Simulation summary

Within PBEsol+DMFT, a (001) slab of VSnS4 in P21/c, #14 (thickness t = 12.4 Å) is found to have a largest long-lived d-shell local moment in the paramagnetic state of 2.035 Bohr magnetons and a max. d-shell μ_inst of 2.490 Bohr magnetons.